Ca2NiSn6(100) surface [Amm2], terminated by a half layer of Ca2Sn2, with NiSn4 beneath by DFT (r2SCAN) → work function φ 2.99 eV
ScPtZn2 [Pmmn], (021) surface, ending in PtZn over ScZn by DFT (r2SCAN) → work function φ 4.15 eV
antiperovskite Ca3OSn(210) surface [Pm-3m], Ca2O-terminated, with CaSn beneath by DFT (r2SCAN) → work function φ 2.58 eV
O2Pd(110) surface [Pnnm], O-terminated, with O and 2 Pd beneath by DFT (r2SCAN) → work function φ 7.52 eV
AsEuNaS4(120) surface [Ama2], terminated by a half layer of S, with a half layer of EuS2, a half layer of S and As beneath by DFT (r2SCAN) → work function φ 5.07 eV
karelianite (O3V2), (01-12) surface, O-terminated, with V beneath by DFT (r2SCAN) → work function φ 3.88 eV [measured: O3V2 (R-3c): work function = 4.9 eV (average for clean surface)]
Y2RuPt [P4/mmm], (100) surface, ending in half a plane of RuPt over 2 Y by DFT (r2SCAN) → work function φ 4.10 eV
MnFeSi2 [P21], (100) surface, ending in Mn over Si by DFT (r2SCAN) → work function φ 4.28 eV